DFT results

At the r2SCAN+rVV10 level, monoclinic Th<sub>2</sub>YCs<sub>3</sub>Se<sub>6</sub> (C2/m, #12) shows a states at Fermi level with spin-orbit coupling of 0.50 per eV per atom.

At the DFT (r2SCAN) level, Fe2Pt (C2/m) shows a states at Fermi level with spin-orbit coupling of 0.68 per eV per atom and a cohesive energy with spin-orbit coupling of 4.97 eV/atom.

At the DFT (r2SCAN) level, orthorhombic Zn<sub>6</sub>Cu<sub>5</sub>Pt (Cmmm, #65) shows a states at Fermi level with spin-orbit coupling of 0.27 per eV per atom and a cohesive energy with spin-orbit coupling of 2.97 eV/atom.

At the DFT (r2SCAN) level, tetragonal SnMgLa<sub>2</sub>N (P4/mmm, #123) shows a states at Fermi level with spin-orbit coupling of 0.48 per eV per atom.

According to DFT (r2SCAN), Hf (Fm-3m) has a states at Fermi level with spin-orbit coupling of 1.35 per eV per atom and a cohesive energy with spin-orbit coupling of 5.94 eV/atom. Experiment gives Hf (α, A3, P63/mmc) a cohesive energy of 148 kcal/mol (heat of sublimation at 298 K).

According to DFT (r2SCAN), orthorhombic Ga<sub>8</sub>Ir<sub>3</sub>Sr<sub>3</sub> (Immm, #71) has a states at Fermi level with spin-orbit coupling of 0.45 per eV per atom.

At the DFT (r2SCAN) level, tetragonal Pt<sub>4</sub>Sr<sub>2</sub>Sb<sub>3</sub>As (P-4m2, #115) shows a states at Fermi level with spin-orbit coupling of 0.46 per eV per atom.

At the r2SCAN+rVV10 level, rhombohedral BiCa<sub>2</sub>Sb (R3m, #160) shows a states at Fermi level with spin-orbit coupling of 0.12 per eV per atom.

At the DFT (r2SCAN) level, cubic IrFeNb<sub>6</sub> (Pm-3, #200) shows a states at Fermi level with spin-orbit coupling of 0.82 per eV per atom and a cohesive energy with spin-orbit coupling of 6.39 eV/atom.

According to DFT (r2SCAN), monoclinic Sn<sub>4</sub>Au<sub>2</sub>Cu (C2/m, #12) has a states at Fermi level with spin-orbit coupling of 0.37 per eV per atom.

At the DFT (r2SCAN) level, orthorhombic Ir<sub>5</sub>Rh<sub>7</sub> (Cmmm, #65) shows a states at Fermi level with spin-orbit coupling of 1.09 per eV per atom and a cohesive energy with spin-orbit coupling of 5.76 eV/atom.

According to DFT (r2SCAN), orthorhombic GaIr<sub>4</sub>Ba<sub>2</sub>Ge<sub>4</sub> (Cmcm, #63) has a states at Fermi level with spin-orbit coupling of 0.36 per eV per atom.

According to DFT (r2SCAN), monoclinic ZrHfY<sub>2</sub>N<sub>4</sub> (P2/m, #10) has a states at Fermi level with spin-orbit coupling of 0.22 per eV per atom and a cohesive energy with spin-orbit coupling of 6.84 eV/atom.

At the DFT (r2SCAN) level, monoclinic Ga<sub>2</sub>In<sub>5</sub>Hf<sub>4</sub> (P2/m, #10) shows a states at Fermi level with spin-orbit coupling of 0.35 per eV per atom.

At the DFT (r2SCAN) level, monoclinic PdSiSb (P2<sub>1</sub>/c, #14) shows a states at Fermi level with spin-orbit coupling of 0.07 per eV per atom.

According to DFT (r2SCAN), tetragonal WBi<sub>14</sub>O<sub>24</sub> (I4/m, #87) has a states at Fermi level with spin-orbit coupling of 0.21 per eV per atom.